Calculated properties

1. H_O (one H on an O site) in amorphous InGaZnO4: HSE06 (relaxed in HSE06) (remark: a learned potential made the glass; not checked against measurements; the RPA puts such levels lower in energy; leaves out sites that trap nothing; some of its traps are shallow in r2SCAN, and may ionise in a larger cell) standard deviation among sites of the thermodynamic charge transition level (+1/-1) 0.24 eV, standard deviation of the (+1/-1) charge transition level over sites, after any downhill hop in each charge state 0.25 eV